Simulation summary

Task: estimate the DD-r2SCANH with spin-orbit coupling result for tetragonal CsTcO4.
Answer: difference between the lowest direct and fundamental band gaps (E_dir − E_g) in DD-r2SCANH 0.04 eV

Task: estimate the DFT-r2SCAN result for a (001)-oriented Ac2MgSiAs surface (space group P4/nmm).
Answer: specific surface energy 0.7 J m⁻²

Q: What does VASP (PBEsol with hybrid band edges) give for AlSb–32% GaSb solid solution with 10^20 cm⁻³ Cd doping, grown at 400 °C (anion share 0.65) (remark: in holes, at the solubility limit)?
A: The log10 of the doping limit in cm⁻³ is 18.34.

Q: What does DFT-r2SCAN give for CeRu2C2 (space group Fddd)?
A: The theoretical band gap is 0.0 eV.

Q: What does DFT-r2SCAN give for fluoroperovskite TlCaF3?
A: The formation enthalpy is -3.3 eV/atom.

Q: What does DFT-r2SCAN give for Pd3Ga7 (space group Im-3m) (nonmagnetic calculation)?
A: The formation enthalpy is -0.4 eV/atom.

Task: estimate the r2SCAN+rVV10 result for Cu3I2Cl (space group P-3m1).
Answer: magnetization M 0.0 μB/atom

Task: estimate the HSE06 defect energies with mass action result for WSe2 with 10^20.6 niobium dopant atoms per cubic centimetre, synthesized at 1100 °C with the anion share set to 0.65.
Answer: log10 p (cm^-3) 20.60 and supersaturation of the dopant -0.291 eV

Q: What does DFT-r2SCAN give for IrPtGe (space group Pnma)?
A: The theoretical density is 15.91 g/cm³, the energy relative to competing phases is 43 meV/atom, the atomization energy per atom is 5.86 eV/atom and the DOS at the Fermi level is 0.30 per eV per atom.

Task: estimate the DFT-r2SCAN result for Li2SO4 (space group Cmcm).
Answer: magnetization M 0.0 μB/atom

Q: What does DFT-r2SCAN give for As2O3 (space group Cc)?
A: The theoretical density is 3.84 g/cm³, the energy relative to competing phases is 28 meV/atom and the atomization energy per atom is 4.09 eV/atom.
Measurements on As2O3 (phase not stated) find a density of 3.86 g/cm³ (printed as specific gravity) and a cohesive energy of 4.16 eV per atom (heats of formation).

Q: What does DFT-PBEsol give for the type-B CoSi2/Si interface with 1/3 ML Al in plane 1 and a doping concentration of 2 × 10²⁰ cm⁻³?
A: The work of separation is 3.11 J m⁻².